Compound; Symmetry; Method; Remark; ΔH_mix relative to CaTlSbCl6 (P312) and CaTlSbBr6 (P312) [meV atom⁻¹]
CaTlSbBr2Cl4; C2, No. 5; ωB97X; doubtful: it includes the strain energy of another functional's geometry; -1.707